Simulation summary

When a neutral chromium-site vacancy in ScCrC₂ in P6₃/mmc, #194 (Cr-rich) is calculated with r²SCAN, the formation enthalpy is 1.57 eV.